Computed values

At the ωB97M-V/SMD//B3LYP-D4 level, H2SO4-assisted hydrolysis of the Si–O bond in the SiO2 cluster model Si(OSiH3)2(OH)-OSiH3 in aqueous solution (associative mechanism, 3 additional explicit waters, preformed etchant complex at 1 mol/L) (remark: this method missed its lab check) shows a relative electronic energy of the product complex (separated reactants set to zero) of -28.9 kJ mol⁻¹.

According to ωB97M-V/SMD//B3LYP-D4, the aqueous cleavage of the In-O bond of [In(OH)3-OSi(OH)3]⁻ (a cluster model of a silicate of In) by F⁻ (with 3 extra explicit water molecules and 1 M etchant, route where the new group first attaches to the metal) (remark: this method missed its lab check; continuum solvation is poor at so high a charge; includes the metal's uptake of water; the metal may hold too few waters; forms with a further bridge, which can be much lower, were left out) has a relative electronic energy of the product complex (separated reactants set to zero) of -66.2 kJ mol⁻¹.

According to ωB97M-V/SMD//B3LYP-D4, the breaking of the Ta-O bond in a cluster model of Ta2O5, TaO(OH)2-OTaO(OH)2, by HF with H3O⁺ participation in the aqueous phase (via initial addition of the incoming ligand to the metal, 1 M etchant as a preformed complex, 3 added explicit waters) (remark: this method missed its lab check; includes the metal's uptake of water; the metal may hold too few waters; forms with a further bridge, which can be much lower, were left out) has a relative electronic energy of the product complex (separated reactants set to zero) of -171.6 kJ mol⁻¹.

According to ωB97M-V/SMD//B3LYP-D4, Si-N bond breaking by F⁻ (aqueous, SiO_xN_y cluster model Si(OSiH3)(NH2)2-NHSiH3) (3 additional explicit water molecules, 1 M etchant, associative mechanism) (remark: this method missed its lab check) has a relative electronic energy of the product complex (separated reactants set to zero) of -79.1 kJ mol⁻¹.

At the ωB97M-V/SMD//B3LYP-D4 level, the attack of F⁻(aq) that cleaves the Ga–O linkage in Ga(OH)2(H2O)–OSi(OH)3 (a molecular model of gallium silicate) (with 3 extra explicit water molecules and 1 M etchant, route where the new group first attaches to the metal) (remark: this method missed its lab check; includes the metal's uptake of water; the metal may hold too few waters; forms with a further bridge, which can be much lower, were left out) shows a relative electronic energy of the product complex (separated reactants set to zero) of -99.1 kJ mol⁻¹.

According to ωB97M-V/SMD//B3LYP-D4, the wet-etch step in which aqueous HF2⁻ breaks the Y-O bond of the Y2O3 cluster model Y(OH)2(H2O)-OY(OH)2(H2O) (with 3 extra explicit water molecules and 1 M etchant, route where the new group first attaches to the metal) (remark: this method missed its lab check; includes the metal's uptake of water; the metal may hold too few waters; forms with a further bridge, which can be much lower, were left out) has a relative electronic energy of the product complex (separated reactants set to zero) of -199.9 kJ mol⁻¹.

According to ωB97M-V/SMD//B3LYP-D4, the aqueous cleavage of the Si-F bond of Si(OH)2F-F by water (3 further explicit waters, in pure water, associative path) (remark: this method missed its lab check) has a relative electronic energy of the product complex (separated reactants set to zero) of -25.4 kJ mol⁻¹.

At the ωB97M-V/SMD//B3LYP-D4 level, aqueous-phase Ga–As bond scission in the GaAs cluster model Ga(OH)2(H2O)-AsH2 by CH3COOH (with 3 extra explicit water molecules and 1 M etchant, route where the new group first attaches to the metal) (remark: this method missed its lab check; includes the metal's uptake of water; the metal may hold too few waters) shows a relative electronic energy of the product complex (separated reactants set to zero) of -59.6 kJ mol⁻¹.

According to ωB97M-V/SMD//B3LYP-D4, the aqueous cleavage of the Si-O bond of Si(OH)2-O in the ring Si(OH)2O(SiH2O) (a cluster model of strained SiO2) by water (pure water, 3 explicit water molecules added, via the associative pathway) (remark: this method missed its lab check) has a relative electronic energy of the product complex (separated reactants set to zero) of -141.4 kJ mol⁻¹.

At the ωB97M-V/SMD//B3LYP-D4 level, the aqueous-phase hydrolysis of the Si-O linkage by water in the Si(OH)3-OSiF3 cluster representing SiO2 (pure water, 3 explicit water molecules added, via the associative pathway) (remark: this method missed its lab check) shows a relative electronic energy of the product complex (separated reactants set to zero) of -31.9 kJ mol⁻¹.

According to ωB97M-V/SMD//B3LYP-D4, the aqueous-phase scission of the Si-C linkage by OH⁻ in the SiF3-CH3 cluster representing an organosilicate low-κ dielectric (4 additional explicit water molecules, 1 M etchant, associative mechanism) (remark: this method missed its lab check) has a relative electronic energy of the product complex (separated reactants set to zero) of -211.5 kJ mol⁻¹.

According to ωB97M-V/SMD//B3LYP-D4, the aqueous cleavage of the Si-O bond of SiH(OSiH3)2-OSiH3 (a cluster model of hydrogen silsesquioxane) by water (3 further explicit waters, in pure water, associative path) (remark: this method missed its lab check) has a relative electronic energy of the product complex (separated reactants set to zero) of -22.3 kJ mol⁻¹.

According to ωB97M-V/SMD//B3LYP-D4, the aqueous cleavage of the In-P bond of InCl2(H2O)-PH2 (a cluster model of InP) by HBr (3 further explicit waters, etchant at 1 mol/L, its parts already together, a path on which the metal first binds the new group) (remark: this method missed its lab check; includes the metal's uptake of water; the metal may hold too few waters) has a relative electronic energy of the product complex (separated reactants set to zero) of -86.4 kJ mol⁻¹.

At the ωB97M-V/SMD//B3LYP-D4 level, the aqueous cleavage of the Si-Cl bond of SiCl3-Cl by water (3 further explicit waters, in pure water, associative path) (remark: this method missed its lab check) shows a relative electronic energy of the product complex (separated reactants set to zero) of -75.3 kJ mol⁻¹.

According to ωB97M-V/SMD//B3LYP-D4, Si–Ge bond cleavage in SiH2(OH)-Ge(GeH3)3 (a cluster model of SiGe) by HF in aqueous solution (3 additional explicit water molecules, 1 M etchant, associative mechanism) (remark: this method missed its lab check) has a relative electronic energy of the product complex (separated reactants set to zero) of -127.0 kJ mol⁻¹.

According to ωB97M-V/SMD//B3LYP-D4, the aqueous cleavage of the In-N bond of In(OH)2(H2O)-NHIn(OH)2(H2O) (a cluster model of InN) by HF2⁻ (3 further explicit waters, etchant at 1 mol/L, a path on which the metal first binds the new group) (remark: this method missed its lab check; includes the metal's uptake of water; the metal may hold too few waters; forms with a further bridge, which can be much lower, were left out) has a relative electronic energy of the product complex (separated reactants set to zero) of -121.9 kJ mol⁻¹.

At the ωB97M-V/SMD//B3LYP-D4 level, the reaction Si(OH)3-OHf(OH)3 + HF (aqueous Si–O cleavage, Hf silicate cluster model) (3 additional explicit water molecules, 1 M etchant, associative mechanism) (remark: this method missed its lab check; includes the metal's uptake of water; the metal may hold too few waters; forms with a further bridge, which can be much lower, were left out) shows a relative electronic energy of the product complex (separated reactants set to zero) of -113.0 kJ mol⁻¹.

At the ωB97M-V/SMD//B3LYP-D4 level, the nucleophilic cleavage by F⁻ of the Si–N bond in the Si(NH2)2F-NHSiH3 cluster model of Si3N4 in aqueous media (6 additional explicit water molecules, 1 M etchant, associative mechanism) (remark: this method missed its lab check) shows a relative electronic energy of the product complex (separated reactants set to zero) of -90.1 kJ mol⁻¹.

At the ωB97M-V/SMD//B3LYP-D4 level, H3O⁺-promoted hydrolysis of the Si–F bond of Si(OH)2F-F in aqueous acid (3 additional explicit water molecules, 1 M etchant, associative mechanism) (remark: this method missed its lab check; probably too high, as the hydronium must stay beside the bond) shows a relative electronic energy of the product complex (separated reactants set to zero) of -2.0 kJ mol⁻¹.

According to ωB97M-V/SMD//B3LYP-D4, aqueous-phase rupture of the Sn–O linkage by NH3 in a tin-oxo photoresist modeled as the cluster Sn(CH3)(OH)2-OSn(OH)2CH3 (with 3 extra explicit water molecules and 1 M etchant, route where the new group first attaches to the metal) (remark: this method missed its lab check; includes the metal's uptake of water; the metal may hold too few waters; forms with a further bridge, which can be much lower, were left out) has a relative electronic energy of the product complex (separated reactants set to zero) of -84.4 kJ mol⁻¹.

According to ωB97M-V/SMD//B3LYP-D4, the aqueous cleavage of the Ge-Ge bond of Ge(OGeH3)3-GeH3 (a cluster model of germanium under its native oxide) by OH⁻ (3 further explicit waters, etchant at 1 mol/L, associative path) (remark: this method missed its lab check) has a relative electronic energy of the product complex (separated reactants set to zero) of -63.5 kJ mol⁻¹.

At the ωB97M-V/SMD//B3LYP-D4 level, Si–O bond breaking mediated by two HF in the SiO2 model compound Si(OH)3-OSiH3 in water (associative mechanism, 3 additional explicit waters, preformed etchant complex at 1 mol/L) (remark: this method missed its lab check) shows a relative electronic energy of the product complex (separated reactants set to zero) of -48.4 kJ mol⁻¹.

At the ωB97M-V/SMD//B3LYP-D4 level, Si(OSiH3)2(GeH3)-GeH3 + HF2⁻(aq) (Si–Ge cleavage, cluster model of SiGe under native oxide) (3 additional explicit water molecules, 1 M etchant, associative mechanism) (remark: this method missed its lab check) shows a relative electronic energy of the product complex (separated reactants set to zero) of -172.8 kJ mol⁻¹.

At the ωB97M-V/SMD//B3LYP-D4 level, the aqueous cleavage of the Si-N bond of Si(OH)3-NHSiF3 (a cluster model of silicon nitride) by HF (3 further explicit waters, etchant at 1 mol/L, associative path) (remark: this method missed its lab check) shows a relative electronic energy of the product complex (separated reactants set to zero) of -86.8 kJ mol⁻¹.